Simulation summary

AlN, Ge-Mg pair (GeAl–MgAl), charge -1, spin 1/2, about C1 symmetry, nucleus: Al with 4 N at 1.86 to 1.91 Å, 3.15 Å from the atom with the most spin / HSE06 (remark: this charge is never the stable one; rough, as it's sensitive to the k-mesh; the isotropic part lacks core polarization) / isotropic ²⁷Al hyperfine coupling a: 10.9 MHz / axial ²⁷Al hyperfine coupling b (A∥ = a + 2b): 1.26 MHz